formula & symmetry & theory & density of states N(E) averaged over approximately E$_{F}$ ± 0.2 eV [states/eV per atom] \\
\hline
TaZrSe3Te & P3m1 & PBEsol & 0.561 \\